Calculations on amorphous GeAsSe (atomic ratio Ge:As:Se = 30:21:49) with r²SCAN+rVV10 (remark: a learned potential made the glass) yield a high-frequency dielectric constant ε∞ of 9.29 and a static relative permittivity of 13.0.
With r²SCAN+rVV10, we obtain for amorphous GeSbTe (atomic ratio Ge:Sb:Te = 14:36:50) (remark: a learned potential made the glass) a high-frequency dielectric constant ε∞ of 22.5 and a static relative permittivity of 54.3.